Task: estimate the r²SCAN+U result for sodium ferrate(V) (P2/c, no. 13).
Answer: d<sub>NN</sub>(Fe–O) 1.80 Å and d<sub>NN</sub>(Na–O) 2.21 Å

Task: estimate the r²SCAN result for V<sub>3</sub>Al<sub>2</sub> (C2/c, no. 15).
Answer: average interband dielectric loss factor ε″ over the 800–2500 nm band 42

Task: estimate the r²SCAN result for LiSr<sub>2</sub>CoN<sub>2</sub> (P4<sub>2</sub>/mnm, no. 136).
Answer: CBM effective mass 0.75 m₀

Q: What does r²SCAN give for NbMo<sub>3</sub>Mn<sub>8</sub> (P3m1, no. 156)?
A: The 4d orbital population per Nb atom (occupied states) is 4.4, the centre of gravity of the occupied Nb 4d states with respect to the Fermi energy is -2.21 eV, the 4d orbital population per Mo atom (occupied states) is 5.4, the centre of gravity of the occupied Mo 4d states with respect to the Fermi energy is -2.15 eV, the 3d orbital population per Mn atom (occupied states) is 5.7 and the centre of gravity of the occupied Mn 3d states with respect to the Fermi energy is -2.95 eV.

Task: estimate the r²SCAN result for Zr<sub>2</sub>MnGe<sub>2</sub> (P4/mbm, no. 127).
Answer: imaginary dielectric function ε<sub>2</sub> (interband only) at 0.5 eV 44, imaginary dielectric function ε<sub>2</sub> (interband only) at 0.75 eV 33, imaginary dielectric function ε<sub>2</sub> (interband only) at 1 eV 25, imaginary dielectric function ε<sub>2</sub> (interband only) at 1.25 eV 25, imaginary dielectric function ε<sub>2</sub> (interband only) at 1.5 eV 23 and imaginary dielectric function ε<sub>2</sub> (interband only) at 2 eV 17

Task: estimate the r²SCAN+rVV10 result for anti-Th3P4-type Pr<sub>4</sub>As<sub>3</sub>.
Answer: wavelength at the reflectance minimum 470 nm and reflectivity at the bottom of the spectral dip 33 %

Task: estimate the r²SCAN result for Sr2In2Al (C2/m).
Answer: density of electronic states at ε<sub>F</sub> 0.42 per eV per atom

Q: What does r²SCAN+rVV10 give for C8H11NO7 (P-1)?
A: The hole effective mass at 10° from the a axis is 2.4 m₀ and the hole effective mass at 11° from [110] is 5.2 m₀.